amorphous In-Ga-O with In:Ga = 3:1, O atom (bonded to 4 In; 2.64 Å from the defect) at an O vacancy holding one H (charge +1; as H on metal; the missing O was bonded to 3 In and 1 Ga; nearest metals In at 2.1 Å, Ga at 2.2 Å, In at 2.2 Å, In at 2.5 Å and In at 3.4 Å) | LAK on r2SCAN geometries (remark: such values missed their lab check; a learned potential made the glass) | quadrupole coupling C_Q of ¹⁷O: 2.15 MHz
NiSi [Pnma], antimony atoms randomly occupying silicon lattice sites, 3.1 per 100 lattice sites, or 6% of the Si sites, atoms at rest, averaged over directions | LDA + Kubo-Greenwood on PBEsol geometries (remark: over 15% unsure, as the sampled cells differ; the extrapolation to zero broadening is over 20% unsure) | residual resistivity: 7.5 μΩ cm | residual resistivity per defect concentration: 2.4 μΩ cm per % of sites
wurtzite AlN [P63mc], Li on Al's site next to Mg on Al's site, charge -1, spin 1, about Cs symmetry, nucleus: N with 3 Al at 1.90 to 1.91 Å and 1 Li at 2.23 Å, 3.48 Å from the atom with the most spin | DD-PBE0 on HSE06 geometries | isotropic ¹⁴N hyperfine coupling a: 10.1 MHz | axial ¹⁴N hyperfine coupling b (A∥ = a + 2b): 17.6 MHz | quadrupole coupling eQVzz/h of ¹⁴N: 5.57 MHz | net spin on the atom (in its Voronoi cell): 0.757 electrons
Sb substituting for Si at the coincidence interface of tetragonal MoSi2(110) with N-terminated TiN(111), substituting on the most compressed Si site, one solute atom per 0.71 nm², matched at 4:9 surface cells, rotated by 0.1°, TiN strained by 0.9% and 0.6% | DFT-r2SCAN (remark: not checked against measurements; an idealized interface, with no sites tried inside the TiN) | segregation energy from a substitutional site in bulk MoSi2 (negative if bound): 1.14 eV
4H-SiC [P63mc], Be on Si's site next to Be on Si's site, in its lowest form at each charge | HSEsol (remark: not checked against measurements) | transition level above valence band (0/-1): 0.31 eV | pressure coefficient of the transition level's height above the valence band (0/-1): 2 meV/GPa | pressure coefficient of the transition level's depth below the conduction band (0/-1): 1 meV/GPa
clean (0001) surface of hexagonal La2O3, surface O atom (bonded to O and 4 La; 2.3 Å below the adsorbate-free surface's top heavy atom) beside reacted XeF2 (split into Xe (on La) and 2 × F (on La)), coverage 0.83 per nm² | HSE06 ΔSCF on r2SCAN+rVV10 geometries (remark: its lab check passed, but had no case like this; other products may be lower; a little less sure, as it converged slowly) | core-level O 1s binding energy (from the vacuum level of the adsorbate-free surface, calibrated to one measured line): 536.17 eV
MeOH adsorbed on GaN(0001), with three F for every four top Ga atoms, coverage 0.95 per nm², intact | r2SCAN+rVV10 (remark: the slab has an unscreened polarization field; a bond of the surface opens) | deformation energy of the surface: 0.74 eV | deformation energy of the adsorbate: 0.11 eV | interaction energy of the deformed adsorbate and surface: -2.83 eV | nonlocal dispersion term of the adsorption energy: -0.18 eV | zero-point energy change on adsorption: 0.09 eV | highest harmonic wavenumber of the adsorbate: 3202 cm-1
cleavage of cyclo[C(CH3)CH(SiI2)CHCHCH]* into (MeCp)* and SiI2* on the (010)-oriented, Sc/Si-terminated ScSi surface (axes c < a < b) | RPBE//rev-vdW-DF2 (remark: a reactant or product has no intact minimum) | activation barrier from the adsorbed reactant: 0.24 eV
otherwise bare β2(2×4)-reconstructed GaAs(001) surface, reaction AsH3(g) + Cl* → AsH2* + HCl(g) (exchange with a surface group; the molecule's H atom bonds to the surface group's Cl atom, and the rest of the molecule stays on the surface) at a surface Ga atom at the trench's edge, a neighbouring As bears H, 2.55 nm² cell | ωB97M-V//r2SCAN+rVV10 (remark: not checked against measurements) | adsorption energy before reaction (negative if bound): -0.75 eV | reaction energy (from the separated reactants to the separated products): 0.45 eV | reaction energy (from the separated reactants to the adsorbed products, before desorption): 0.07 eV | desorption energy of the gaseous product: 0.39 eV
β-Ga2O3 [C2/m], complex formed by Li substituting for Ga and Ti substituting for Ga, charge 0, spin 1/2, on the Ga site with 4 O at a mean 1.84 Å and the Ga site with 6 O at a mean 2.00 Å, about C1 symmetry, nucleus: Ga with 4 O at 1.83 to 1.86 Å, 3.31 Å from the atom with the most spin | r2SCAN on HSE06 geometries (remark: the isotropic part lacks core polarization; in a test radical the isotropic part was over 25% off the all-electron value) | isotropic ⁶⁹Ga hyperfine coupling a: -21.6 MHz | axial ⁶⁹Ga hyperfine coupling b (A∥ = a + 2b): 0.63 MHz
gaseous Cr(CO)4(NH3), name: amminetetracarbonylchromium | ωB97X-D3(BJ) | Hirshfeld charge on the Cr atom: 0.27 e | least positive Hirshfeld charge on one carbonyl ligand: -0.16 e | most positive Hirshfeld charge on one carbonyl ligand: -0.10 e | Hirshfeld charge on the ammine ligand: 0.24 e
the reaction SiH4* → SiH3* + H* on Si-terminated NbSi2(10-12) precovered with 16.3 F per nm², 1.53 nm² cell | harmonic transition-state theory on optB88-vdW//rev-vdW-DF2 (remark: the same calculation in rev-vdW-DF2 missed its lab check on clean surfaces' barriers; the layer has a lower arrangement that the search missed; the surface itself rearranges; the layer rearranges into a higher form than its reference, and a lower one may exist; may include a further rebuilding of the surface) | log10 of the reaction probability per collision from the gas (300 °C, if the layer doesn't block it): -14.8
Ir(C2H4)2Cp adsorbed on Ir(211) precovered with 7.7 O per nm², 1.82 nm² cell | rev-vdW-DF2 (remark: this method missed its lab check on clean surfaces) | formation energy (against Ir(C2H4)2Cp(g)): -1.96 eV
ZnTe [F-43m], O on Te's site, neutral, O relaxed off the site | HSE06 (partly with r2SCAN force constants) + T-matrix (remark: not checked against measurements) | lowest resonant phonon-scattering frequency (sharp or broad, from the scattering phase shifts): 2.4 THz
reaction TiCp2* → Ti(Cp)* + (Cp)* on Si/Ti-terminated Ti5Si3(0001) | optB88-vdW//rev-vdW-DF2 (remark: the same calculation in rev-vdW-DF2 missed its lab check; the program warned about an electronic state) | activation barrier from the adsorbed reactant: 0.61 eV
CuCl (110), ligand transfer Cl* + HBr → Br* + HCl, which hands Br to a top Cu atom (originally bonded to 3 Cl), 1.60 nm² cell | RPBE//r2SCAN+rVV10 (remark: r2SCAN+rVV10 missed its lab check on barriers; a lower path may exist; the whole slab distorted, so it may not be the real surface) | activation barrier (from the adsorbed state): 0.28 eV | transition-state energy (relative to the separated reactants): 0.45 eV | reverse barrier (from the adsorbed products): 0.52 eV | overall barrier (largest rise from any state to a later one, desorption included): 0.45 eV
Cu2O(111) (clean surface), etch step *Cu + *OH + HCl(g) → *Cu-Cl + H2O(g) (HCl turning OH into H2O; once the site has reacted with 1 HCl), 1.24 nm² cell | rev-vdW-DF2//r2SCAN+rVV10 (remark: not checked against measurements; other bonds change too; the surface is metastable, as it has a lower form) | adsorption energy before reaction (negative if bound): -0.41 eV | reaction energy (from the separated reactants to the separated products): -1.00 eV | reaction energy (from the separated reactants to the separated products, at the best site found): -1.00 eV | reaction energy (from the separated reactants to the adsorbed products, before desorption): -1.28 eV | desorption energy of the gaseous product: 0.28 eV
Al2Cu [I4/mcm], interstitial N paired with Mn substituting for Cu, θ phase structure, 96-site supercell, 3.87 Å apart, sharing 1 host neighbour, N beside 4 Al | DFT-r2SCAN | shortest N-Al distance: 1.89 Å
fluorite CaF2, Se substituting for F | DD-RSH-CAM (remark: this method missed its lab check on levels) | emission width at 300 K (hole capture at charge -1): 0.71 eV
Ni2Si [Pnma], vacancy-mediated Ta diffusion, on Ni's site, paired with a vacancy of Ni, axes b < a < c | PBEsol on r2SCAN geometries (remark: the same calculation in r2SCAN missed its lab check) | activation energy of diffusion at a fixed vacancy concentration: 1.47 eV
diamond cubic Si [Fd-3m], S on Si's site next to interstitial F, charge 0, spin 1/2, about Cs symmetry, nucleus: Si with 4 Si at 2.36 to 2.37 Å, 5.88 Å from the atom with the most spin, mean of 3 alike | r2SCAN on HSE06 geometries (remark: probably depends on the cell's size; sensitive to the k-mesh; the isotropic part lacks core polarization) | isotropic ²⁹Si hyperfine coupling a: -18.8 MHz | axial ²⁹Si hyperfine coupling b (A∥ = a + 2b): -0.34 MHz
monoclinic HfO2, complex formed by S substituting for O and Ti substituting for Hf, charge -2, spin 1, on the O site with 3 Hf at a mean 2.08 Å, about C1 symmetry, nucleus: Hf with 6 O at 2.05 to 2.32 Å and 1 S at 2.36 Å, 4.42 Å from the atom with the most spin | PBEsol on HSE06 geometries | net spin on the atom (in its Voronoi cell): 0.024 electrons
bare MgO(100), etch step CF4(g) → CF3 (on 1 Mg and 1 O) + F (on 1 Mg), with the surface's Mg-O parted (CF4 breaking its C-F bond), 1.41 nm² cell | rev-vdW-DF2//r2SCAN+rVV10 (remark: not checked against measurements; a lower path may exist) | activation barrier (from the adsorbed state): 2.11 eV | transition-state energy (relative to the separated reactants): 1.93 eV | reverse barrier: 2.40 eV | overall barrier (largest rise from any state to a later one): 2.11 eV
gas-phase ligand exchange Co(acac)2 + AlH(CH3)2 → CoH(acac) + Al(acac)(CH3)2, acac: acetylacetonate | ωB97M-V//ωB97X-D3(BJ) (remark: not checked against measurements) | transition-state enthalpy at 298 K (relative to the separated reactants, quartet path, step 2 of 2): -101.6 kJ/mol